DFT results

1. LiMg3O4Rb (Cm, No. 8): HSE06 mean first-shell distance at the Mg site 2.058 Å
2. Mg6SSeTe4 (C2/m, No. 12): HSE06 mean first-shell distance at the Mg site 2.832 Å